Relaxed structures from a DFT study of Sn on Cd's site at the Te core of the 30° Shockley partial in CdTe (F-43m)

They can include metastable forms and reference structures, such as a clean host or a free molecule. Learned potentials proposed many of the starting structures, and made any amorphous part.

The defect in the dipole's cell (Cd287SnTe288), relaxed in r2SCAN:
576
Lattice="24.8616 -22.7179 1.0841 23.4425 22.7179 -1.3517 0 0 18.5481" pbc="T T T"
Cd 33.181 11.868 -0.657
Cd 17.085 11.748 -0.557
Te 17.12 14.613 -0.553
Te 27.891 7.084 -0.456
Cd 22.488 7.994 -0.453
Cd 30.546 8.059 -0.527
Te 22.478 10.839 -0.49
Te 30.521 10.882 -0.546
Cd 25.154 11.796 -0.487
Te 25.169 14.635 -0.458
Cd 19.812 15.549 -0.472
Cd 27.846 15.61 -0.495
Cd 27.961 4.254 -0.363
Te 19.873 18.401 -0.387
Te 27.883 18.441 -0.405
Cd 22.569 19.369 -0.364
Cd 25.526 0.466 -0.151
Te 30.883 -0.513 -0.139
Cd 33.49 0.515 -0.135
Cd 31.107 -3.354 0.097
Te 36.621 -4.218 0.197
Te 17.772 -8.033 0.335
Cd 36.601 -7.105 0.317
Cd 15.012 -3.294 0.273
Cd 12.427 -7.108 0.636
Cd 39.329 -3.391 0.606
Te 9.739 -8.039 0.743
Te 12.394 -4.314 0.721
Cd 7.12 -3.269 0.866
Te 39.591 -0.511 0.911
Te 47.576 -0.503 0.865
Cd 44.932 0.464 0.921
Te 7.122 -0.443 1.033
Cd 4.504 0.508 1.144
Te 4.849 3.338 1.336
Cd 7.578 4.249 1.346
Cd 39.953 4.379 1.325
Te 7.65 7.103 1.443
Te 39.931 7.18 1.411
Cd 37.235 0.759 1.566
Te 13.099 3.176 1.62
Te 37.252 3.513 1.639
Cd 10.37 7.965 1.558
Cd 34.541 8.131 1.631
Cd 13.069 11.775 1.636
Te 15.757 7.017 1.729
Te 34.537 10.939 1.651
Cd 15.77 4.148 1.797
Te 31.905 7.114 1.788
Cd 18.436 7.962 1.815
Te 18.44 10.822 1.769
Te 26.506 10.861 1.83
Cd 21.122 11.765 1.826
Cd 29.175 11.832 1.776
Te 21.15 14.615 1.847
Te 29.182 14.66 1.813
Cd 13.385 0.292 1.936
Te 21.268 3.293 1.929
Cd 31.939 4.294 1.868
Te 23.861 7.072 1.871
Cd 26.528 8.026 1.86
Cd 23.834 15.574 1.864
Cd 26.57 19.392 1.922
Te 29.316 3.289 1.962
Cd 23.933 4.233 1.963
Te 23.883 18.415 1.95
Cd 21.482 0.46 2.135
Te 18.836 -0.487 2.177
Te 26.882 -0.496 2.175
Te 34.874 -0.507 2.194
Cd 29.527 0.464 2.164
Cd 24.394 -18.447 2.443
Te 24.39 -4.261 2.361
Te 32.5 -4.274 2.43
Cd 19 -3.309 2.415
Cd 27.057 -3.33 2.358
Te 21.707 -19.426 2.516
Te 24.472 -15.611 2.526
Cd 27.161 -14.661 2.499
Te 27.181 -11.818 2.516
Cd 29.868 -10.893 2.533
Te 21.791 -8.032 2.527
Te 29.857 -8.042 2.483
Cd 24.462 -7.095 2.47
Cd 32.544 -7.137 2.541
Cd 35.188 -3.378 2.48
Cd 19.178 -14.616 2.622
Te 35.246 -11.88 2.618
Cd 21.828 -10.859 2.561
Te 37.945 -8.065 2.65
Te 16.358 -4.273 2.584
Te 19.15 -11.8 2.661
Cd 16.423 -7.083 2.657
Cd 40.642 -7.166 2.847
Cd 13.78 -10.857 2.859
Te 13.766 -8.049 2.939
Te 40.695 -4.296 2.923
Cd 43.41 -3.373 3.018
Cd 8.412 -7.072 3.067
Cd 11.119 -3.272 3.054
Te 8.436 -4.255 3.157
Te 43.587 -0.523 3.232
Cd 40.979 0.512 3.237
Cd 8.55 0.514 3.282
Te 3.213 -0.485 3.455
Te 11.149 -0.487 3.502
Cd 0.576 0.481 3.476
Te 41.18 3.316 3.629
Te 8.933 3.331 3.667
Cd 38.595 8.118 3.746
Cd 11.7 4.151 3.884
Te 11.7 7.025 3.898
Te 35.907 7.214 3.94
Cd 35.859 4.42 3.971
Cd 14.395 7.941 4.043
Te 14.407 10.818 3.969
Cd 33.183 11.876 3.977
Te 17.212 3.268 4.144
Te 19.817 7.063 4.145
Cd 30.545 8.062 4.108
Te 22.481 10.845 4.148
Te 30.524 10.886 4.089
Cd 17.09 11.753 4.084
Te 17.122 14.616 4.085
Cd 27.854 15.612 4.14
Te 33.291 3.318 4.193
Cd 19.878 4.215 4.236
Te 27.891 7.085 4.179
Cd 22.494 8.001 4.186
Cd 25.157 11.8 4.15
Te 25.175 14.639 4.178
Cd 19.814 15.549 4.168
Te 27.898 18.443 4.226
Te 25.309 3.294 4.291
Cd 27.96 4.254 4.272
Te 19.874 18.401 4.252
Cd 22.57 19.366 4.278
Te 14.881 -0.516 4.403
Te 22.864 -0.485 4.459
Te 30.887 -0.515 4.493
Cd 17.502 0.443 4.523
Cd 25.514 0.464 4.473
Cd 33.493 0.514 4.5
Cd 28.395 -18.44 4.744
Te 20.367 -4.261 4.73
Te 28.43 -4.27 4.686
Cd 31.107 -3.355 4.733
Cd 23.023 -3.314 4.67
Te 25.697 -19.404 4.76
Cd 20.425 -18.438 4.842
Te 28.486 -15.597 4.82
Cd 25.839 -10.879 4.835
Te 25.816 -8.04 4.79
Cd 20.437 -7.084 4.846
Cd 28.493 -7.114 4.795
Te 36.62 -4.219 4.835
Te 20.473 -15.611 4.931
Cd 23.156 -14.654 4.85
Cd 31.189 -14.677 4.851
Te 23.159 -11.821 4.875
Te 31.215 -11.823 4.857
Cd 33.916 -10.927 4.936
Te 33.918 -8.056 4.869
Cd 15.023 -3.28 4.922
Cd 17.807 -10.855 4.988
Te 17.774 -8.04 4.968
Cd 36.6 -7.106 4.953
Te 15.129 -11.79 5.166
Cd 39.328 -3.39 5.242
Cd 12.422 -7.083 5.269
Te 9.74 -8.029 5.378
Te 12.396 -4.28 5.37
Cd 7.141 -3.286 5.492
Te 39.589 -0.51 5.548
Te 47.563 -0.507 5.523
Te 7.231 -0.453 5.628
Cd 44.923 0.466 5.568
Cd 4.596 0.498 5.755
Cd 12.603 0.285 5.949
Te 4.872 3.332 5.969
Cd 7.602 4.242 5.999
Cd 39.953 4.379 5.965
Te 7.659 7.098 6.087
Te 39.931 7.18 6.053
Cd 37.233 0.759 6.205
Te 13.046 3.169 6.2
Cd 10.38 7.954 6.233
Te 37.252 3.513 6.277
Cd 34.541 8.137 6.267
Te 34.538 10.945 6.286
Cd 13.066 11.781 6.275
Cd 15.754 4.076 6.442
Te 15.745 6.971 6.369
Te 31.905 7.118 6.423
Te 18.438 10.81 6.406
Cd 29.177 11.832 6.413
Cd 31.94 4.298 6.503
Te 23.867 7.076 6.508
Cd 18.415 7.946 6.456
Cd 26.534 8.029 6.496
Te 26.508 10.863 6.467
Cd 21.118 11.762 6.464
Te 21.154 14.613 6.484
Te 29.183 14.659 6.451
Cd 23.839 15.575 6.501
Te 21.28 3.297 6.566
Te 29.317 3.292 6.597
Cd 23.942 4.238 6.601
Te 23.899 18.418 6.586
Cd 26.589 19.396 6.557
Te 18.881 -0.486 6.829
Te 26.889 -0.495 6.793
Te 34.872 -0.507 6.833
Cd 21.517 0.465 6.769
Cd 29.533 0.467 6.794
Te 24.391 -4.262 6.991
Cd 18.999 -3.311 7.04
Cd 27.057 -3.329 6.992
Cd 24.392 -18.446 7.086
Cd 27.158 -14.658 7.142
Te 29.856 -8.041 7.121
Cd 24.462 -7.095 7.104
Te 32.499 -4.273 7.068
Cd 35.187 -3.378 7.117
Te 21.706 -19.423 7.155
Te 24.47 -15.61 7.166
Te 27.179 -11.816 7.156
Cd 21.829 -10.86 7.197
Cd 29.867 -10.891 7.171
Te 21.792 -8.034 7.16
Cd 32.543 -7.136 7.177
Te 16.364 -4.278 7.227
Cd 19.179 -14.622 7.258
Te 35.248 -11.888 7.266
Te 19.153 -11.806 7.295
Te 37.944 -8.061 7.288
Cd 16.426 -7.081 7.288
Cd 13.778 -10.843 7.494
Cd 40.641 -7.164 7.484
Te 13.763 -8.035 7.57
Te 40.693 -4.295 7.561
Cd 8.413 -7.077 7.709
Cd 43.408 -3.374 7.655
Cd 11.093 -3.222 7.697
Te 8.431 -4.262 7.801
Te 43.579 -0.524 7.874
Cd 8.64 0.426 7.931
Cd 40.973 0.512 7.877
Te 3.269 -0.48 8.067
Cd 0.622 0.476 8.103
Te 11.224 -0.493 8.228
Te 8.932 3.282 8.313
Te 41.18 3.315 8.267
Cd 38.591 8.128 8.383
Cd 11.701 4.047 8.528
Te 11.711 6.956 8.548
Cd 35.857 4.423 8.608
Te 35.905 7.217 8.576
Te 14.404 10.811 8.602
Cd 33.186 11.88 8.614
Cd 14.385 7.933 8.668
Cd 30.55 8.067 8.746
Te 30.527 10.89 8.727
Cd 17.087 11.752 8.717
Te 17.122 14.615 8.72
Te 17.213 3.225 8.783
Te 33.289 3.32 8.83
Te 19.819 7.054 8.778
Te 27.896 7.091 8.816
Cd 22.493 7.999 8.82
Te 22.483 10.845 8.784
Cd 25.159 11.801 8.787
Te 25.179 14.64 8.816
Cd 19.815 15.55 8.801
Cd 27.858 15.613 8.779
Te 14.871 -0.558 8.892
Te 25.319 3.299 8.928
Cd 19.866 4.201 8.865
Cd 27.968 4.261 8.909
Te 19.877 18.402 8.886
Te 27.906 18.445 8.867
Cd 22.574 19.368 8.908
Te 22.916 -0.488 9.077
Te 30.88 -0.512 9.132
Cd 25.556 0.471 9.104
Cd 33.488 0.515 9.138
Cd 17.455 0.365 9.17
Te 28.428 -4.267 9.323
Cd 23.027 -3.318 9.304
Te 25.708 -19.407 9.395
Cd 28.408 -18.449 9.376
Te 25.812 -8.035 9.428
Cd 28.491 -7.111 9.432
Te 20.373 -4.265 9.359
Cd 31.105 -3.352 9.371
Cd 20.425 -18.436 9.482
Te 28.488 -15.604 9.455
Cd 23.154 -14.651 9.49
Cd 31.187 -14.677 9.486
Te 23.158 -11.817 9.514
Te 31.215 -11.823 9.494
Cd 25.837 -10.874 9.474
Te 33.916 -8.051 9.507
Cd 20.44 -7.086 9.479
Te 36.619 -4.218 9.473
Te 20.472 -15.609 9.571
Cd 17.808 -10.866 9.621
Cd 33.914 -10.92 9.573
Te 17.78 -8.052 9.594
Cd 36.6 -7.105 9.592
Cd 15.054 -3.239 9.589
Te 15.123 -11.78 9.804
Cd 12.429 -7.069 9.909
Cd 39.327 -3.391 9.88
Te 9.748 -8.026 10.017
Te 12.414 -4.273 9.995
Cd 7.149 -3.283 10.14
Te 47.579 -0.504 10.142
Te 39.585 -0.51 10.187
Cd 44.936 0.466 10.198
Te 7.254 -0.452 10.282
Cd 4.616 0.493 10.394
Te 4.876 3.33 10.608
Cd 7.602 4.243 10.62
Cd 39.952 4.379 10.6
Te 7.66 7.097 10.72
Te 39.931 7.18 10.685
Cd 37.229 0.76 10.842
Cd 10.383 7.954 10.847
Te 13.121 3.175 10.882
Te 37.251 3.514 10.914
Cd 34.543 8.139 10.905
Te 34.538 10.947 10.924
Cd 13.069 11.776 10.91
Te 15.766 7.019 11.002
Te 18.444 10.827 11.042
Cd 15.792 4.147 11.058
Cd 31.941 4.299 11.142
Te 23.872 7.086 11.144
Te 31.907 7.119 11.062
Cd 18.441 7.968 11.086
Cd 26.539 8.036 11.133
Te 26.514 10.87 11.105
Cd 21.126 11.77 11.099
Cd 29.183 11.84 11.052
Te 21.155 14.62 11.12
Te 29.193 14.669 11.091
Cd 23.839 15.578 11.136
Cd 13.489 0.288 11.158
Te 21.289 3.305 11.199
Te 29.318 3.294 11.236
Cd 23.949 4.249 11.235
Te 23.893 18.419 11.22
Cd 26.58 19.397 11.19
Te 18.987 -0.503 11.407
Te 26.885 -0.49 11.448
Cd 21.602 0.481 11.386
Cd 29.53 0.468 11.438
Te 34.868 -0.506 11.469
Te 24.39 -4.256 11.633
Cd 27.057 -3.325 11.63
Cd 24.398 -18.447 11.719
Cd 24.459 -7.09 11.744
Te 32.497 -4.272 11.705
Cd 19.023 -3.32 11.684
Te 21.711 -19.424 11.791
Te 24.472 -15.611 11.801
Cd 27.16 -14.661 11.775
Te 27.179 -11.817 11.791
Cd 21.827 -10.856 11.835
Cd 29.866 -10.89 11.808
Te 21.789 -8.03 11.8
Te 29.854 -8.04 11.758
Cd 32.542 -7.136 11.816
Te 16.397 -4.319 11.847
Cd 35.185 -3.377 11.754
Cd 19.178 -14.617 11.898
Te 35.25 -11.889 11.897
Te 19.15 -11.801 11.937
Te 37.946 -8.064 11.924
Cd 16.435 -7.121 11.92
Cd 13.773 -10.83 12.137
Cd 40.642 -7.165 12.121
Te 13.756 -8.021 12.22
Te 40.695 -4.296 12.196
Cd 8.423 -7.066 12.346
Cd 43.41 -3.374 12.289
Cd 11.14 -3.248 12.335
Te 8.459 -4.248 12.443
Te 43.584 -0.523 12.503
Cd 40.976 0.513 12.51
Cd 8.661 0.488 12.569
Te 3.261 -0.479 12.693
Cd 0.615 0.478 12.734
Te 11.27 -0.475 12.792
Te 8.947 3.319 12.948
Te 41.181 3.316 12.902
Cd 38.593 8.123 13.017
Cd 11.714 4.105 13.15
Cd 35.857 4.423 13.246
Te 11.712 6.992 13.181
Te 35.907 7.217 13.214
Te 14.407 10.815 13.242
Cd 14.397 7.938 13.312
Cd 33.194 11.892 13.252
Te 17.236 3.266 13.41
Te 19.826 7.073 13.418
Cd 30.552 8.071 13.383
Te 22.484 10.852 13.422
Te 30.534 10.896 13.364
Cd 17.09 11.753 13.356
Cd 25.16 11.805 13.424
Te 17.122 14.617 13.358
Cd 19.815 15.55 13.44
Cd 27.854 15.615 13.414
Te 15.109 -0.545 13.483
Te 33.29 3.32 13.468
Cd 19.892 4.227 13.503
Cd 27.966 4.261 13.547
Te 27.898 7.092 13.453
Cd 22.502 8.008 13.459
Te 25.175 14.643 13.452
Te 19.875 18.402 13.523
Te 27.891 18.447 13.501
Cd 22.572 19.367 13.546
Te 25.316 3.3 13.566
Cd 17.671 0.445 13.724
Te 22.89 -0.477 13.754
Te 30.881 -0.511 13.773
Cd 25.537 0.471 13.759
Cd 33.489 0.515 13.777
Cd 23.034 -3.308 13.947
Te 25.708 -19.406 14.032
Cd 28.408 -18.448 14.012
Te 20.38 -4.261 14.011
Te 28.427 -4.266 13.961
Cd 31.104 -3.352 14.008
Cd 20.426 -18.436 14.116
Te 28.489 -15.603 14.09
Cd 23.154 -14.65 14.124
Cd 31.19 -14.678 14.119
Te 31.215 -11.824 14.129
Cd 25.836 -10.874 14.108
Te 33.918 -8.057 14.143
Te 25.812 -8.035 14.065
Cd 20.441 -7.085 14.122
Cd 28.49 -7.11 14.069
Te 36.62 -4.218 14.108
Te 20.472 -15.609 14.207
Te 23.156 -11.817 14.15
Cd 33.917 -10.928 14.209
Te 17.779 -8.044 14.249
Cd 36.599 -7.106 14.226
Cd 15.07 -3.264 14.151
Cd 17.811 -10.858 14.267
Te 15.129 -11.785 14.433
Cd 39.328 -3.391 14.516
Cd 12.432 -7.019 14.558
Te 9.759 -8.011 14.656
Te 12.417 -4.209 14.683
Cd 7.134 -3.288 14.765
Te 39.589 -0.51 14.821
Te 47.572 -0.505 14.772
Cd 44.93 0.466 14.831
Te 7.246 -0.455 14.88
Cd 4.607 0.496 15.016
Te 4.875 3.33 15.244
Cd 39.953 4.379 15.236
Cd 7.602 4.247 15.267
Te 39.931 7.18 15.322
Te 7.659 7.1 15.357
Cd 37.233 0.759 15.478
Te 13.068 3.146 15.502
Cd 10.384 7.947 15.499
Cd 34.542 8.138 15.541
Cd 13.067 11.779 15.548
Sn 12.878 0.067 15.583
Te 37.252 3.513 15.55
Te 15.748 6.972 15.639
Te 34.539 10.946 15.56
Cd 15.777 4.08 15.704
Te 31.906 7.118 15.698
Cd 18.417 7.949 15.726
Te 18.437 10.812 15.68
Te 26.505 10.86 15.741
Cd 21.117 11.762 15.739
Cd 29.174 11.824 15.687
Te 29.171 14.65 15.727
Te 21.28 3.299 15.841
Cd 31.94 4.298 15.778
Te 23.867 7.076 15.783
Cd 26.534 8.026 15.771
Te 21.151 14.614 15.758
Cd 23.835 15.575 15.775
Cd 26.576 19.399 15.832
Te 29.316 3.293 15.873
Cd 23.943 4.238 15.874
Te 23.889 18.418 15.859
Te 18.9 -0.487 16.112
Te 26.883 -0.492 16.091
Te 34.871 -0.507 16.106
Cd 21.536 0.471 16.064
Cd 29.529 0.467 16.077
Te 24.39 -4.257 16.274
Te 32.499 -4.272 16.34
Cd 19.017 -3.313 16.321
Cd 27.058 -3.327 16.271
Te 21.708 -19.424 16.426
Cd 24.394 -18.446 16.353
Te 24.47 -15.61 16.436
Cd 27.158 -14.658 16.407
Te 27.178 -11.816 16.426
Cd 29.866 -10.89 16.442
Te 21.79 -8.03 16.442
Te 29.855 -8.04 16.392
Cd 24.461 -7.092 16.382
Cd 32.543 -7.135 16.448
Cd 35.187 -3.378 16.39
Cd 19.179 -14.618 16.536
Te 35.25 -11.894 16.537
Cd 21.829 -10.856 16.474
Te 16.372 -4.268 16.486
Te 19.152 -11.801 16.578
Te 37.945 -8.063 16.561
Cd 16.43 -7.077 16.565
Cd 13.779 -10.842 16.761
Te 13.767 -8.033 16.837
Cd 40.642 -7.165 16.758
Te 40.694 -4.296 16.833
Cd 43.409 -3.374 16.927
Cd 8.4 -7.096 16.983
Cd 11.028 -3.216 17.016
Te 8.388 -4.283 17.081
Te 43.585 -0.523 17.14
Cd 40.977 0.512 17.147
Cd 8.521 0.442 17.239
Te 3.251 -0.476 17.32
Cd 0.605 0.476 17.362
Te 41.181 3.315 17.539
Te 8.913 3.286 17.589
Cd 38.594 8.124 17.653
Cd 11.684 4.037 17.813
Te 11.706 6.947 17.82
Te 35.907 7.217 17.85
Te 10.98 -0.576 17.878
Cd 35.858 4.422 17.882
Cd 14.381 7.927 17.939
Te 14.402 10.805 17.875
Te 17.201 3.24 18.064
Te 33.29 3.319 18.104
Cd 19.866 4.2 18.14
Te 19.813 7.051 18.052
Te 14.808 -0.552 18.219
Te 25.31 3.294 18.205
Te 22.878 -0.485 18.397
Cd 17.429 0.395 18.392
Cd 28.398 -18.445 18.643
Te 28.43 -4.269 18.599
Cd 23.026 -3.316 18.586
Te 25.701 -19.407 18.667
Te 28.485 -15.6 18.724
Cd 25.839 -10.876 18.746
Te 25.815 -8.037 18.702
Cd 28.493 -7.113 18.706
Te 20.368 -4.257 18.651
Cd 20.426 -18.437 18.754
Te 20.473 -15.61 18.845
Cd 23.156 -14.652 18.761
Cd 31.184 -14.674 18.753
Te 23.159 -11.819 18.788
Te 31.214 -11.821 18.764
Cd 33.913 -10.917 18.84
Te 33.917 -8.049 18.777
Cd 20.438 -7.081 18.761
Cd 17.806 -10.849 18.9
Te 15.126 -11.784 19.069
